DFT results

RbK4F5, slab model of the (110) surface, about 11 Å thick ({321} on the underlying cubic axes)
functional: LDA
CBM depth below vacuum: 1.3 eV

MgVO3 (Cmcm, No. 63), (0 1 0) slab, 15.2 Å film
functional: PBEsol
CBM depth below vacuum: 3.8 eV